Within r²SCAN shifted to the HSE06 gap, MoCaSr₂O₆ [Fm3̄m, No. 225] is found to have a direct absorption edge (α = 10 μm⁻¹) of 4.02 eV, a direct optical absorption coefficient α at λ = 589 nm of 0.00 per μm and a η_max of an ideal 0.5 μm thick solar cell (direct transitions only) of 0.4 %. cubic Bi₂Pt was studied in r²SCAN+rVV10, where its reflectance at 450 nm equals 67 %, its reflectance at 550 nm equals 65 %, its reflectance at 633 nm equals 63 % and its reflectance at 650 nm equals 63 %.